DFT results

formula & system & method & result \\
\hline
post-reaction complex of the abstraction CoCl2 + SiH3 → CoCl + SiH3Cl in the gas phase & S = 1 & ωB97X-D3(BJ) & d(Co–Cl) for the bond broken by the reaction 3.73 Å; Mayer bond index of the Co-Cl bond that the reaction cleaves 0.02; r_Si–Cl (bond formed during the reaction) 2.03 Å; Mayer bond order (MBO) of the Si–Cl bond created during the reaction 1.21 \\
gaseous CoCl(tmeda)⁺ & quartet, cation of: chloro(tetramethylethylenediamine)cobalt & ωB97X-D3(BJ) & Co–Cl distance 2.099 Å; shortest centre–ligand Co–N bond distance 2.043 Å; maximum Co–N distance (central atom to ligand) 2.048 Å; θ_min(Cl–Co–N) 135 °; maximum bond angle θ(Cl-Co-N) 136 °; N–Co–N interatomic angle 89 ° \\
gaseous CoCl2(SMe2) & name: dichloro(dimethyl sulfide)cobalt & ωB97X-D3(BJ) & Co–Cl interatomic distance (central atom to ligand) 2.161 Å; Co–S distance 2.374 Å; Cl–Co–Cl interatomic angle 152 °; θ_min(Cl–Co–S) 102 °; maximum bond angle θ(Cl-Co-S) 106 ° \\
gaseous CoCl⁻ & quartet, anion of: cobalt monochloride & ωB97X-D3(BJ) & Co–Cl distance 2.246 Å \\
gaseous CoCl2⁺ & quintet, cation of: cobalt dichloride & ωB97X-D3(BJ) & Co–Cl interatomic distance (central atom to ligand) 2.026 Å; Cl–Co–Cl interatomic angle 180 ° \\
reactant complex of the gas-phase protolysis Co(tmeda)Cl2 + HCOOH → Co(tmeda)(HCOO)Cl + HCl & quartet; tmeda: tetramethylethylenediamine & ωB97X-D3(BJ) & d(Co–Cl) for the bond broken by the reaction 2.29 Å; Mayer bond index of the Co-Cl bond that the reaction cleaves 0.68; d(H–O) for the bond broken by the reaction 1.00 Å; Mayer bond index of the H-O bond that the reaction cleaves 0.87; r_Co–O (bond formed during the reaction) 2.39 Å; Mayer bond order (MBO) of the Co–O bond created during the reaction 0.16 \\
gaseous CoCl2(OH) & name: dichloro(hydroxo)cobalt & ωB97X-D3(BJ) & Co–Cl interatomic distance (central atom to ligand) 2.099 Å; Co–O distance 1.741 Å; Cl–Co–Cl interatomic angle 120 °; θ_min(Cl–Co–O) 119 °; maximum bond angle θ(Cl-Co-O) 120 ° \\